We ran optB88-vdW//rev-vdW-DF2 on the reaction Ru(dmbd)(CO)3* + O* → Ru(CH3C(CH2)C(CH2)CH2)(CO)3* + OH* on Ru(10-15) precovered with 5.9 O per nm² (1.69 nm² cell, dmbd: 2,3-dimethylbutadiene) (remark: the same calculation in rev-vdW-DF2 missed its lab check on clean surfaces' barriers; the search may have missed a lower arrangement of the layer) and found that its activation energy relative to the separately adsorbed reactants is 1.58 eV.
We ran rev-vdW-DF2 on the surface step Al(CH3)2Cl* + CuCl* → Al(CH3)2Cl2* + Cu* on the Al/Cu-terminated (101) surface of θ-CuAl2 (remark: this method missed its lab check; the surface itself rearranges; the path's real top is probably higher; only an estimate, as no saddle converged) and found that its activation energy relative to the separately adsorbed reactants is 0.45 eV.
When the reaction between adsorbed Ir(acac)3 and one O adatom that leaves Ir(CH3C(O)CHC(CH2)O)(acac)2 and OH bound to Ir(100) (acac: acetylacetonate) is calculated with rev-vdW-DF2 (remark: this method missed its lab check; the barrier may be too low, as DFT didn't follow the whole path), the activation energy relative to the separately adsorbed reactants is 0.77 eV.
When the reaction Zn(C2H5)2* + WO2Cl2* → Zn(C2H5)2Cl* + WO2Cl* on W(110) is calculated with optB88-vdW//rev-vdW-DF2 (remark: the same calculation in rev-vdW-DF2 missed its lab check; a pose with a barely broken bond is lower; the path's real top is probably higher; only an estimate, as no saddle converged), the activation energy relative to the separately adsorbed reactants is 1.60 eV.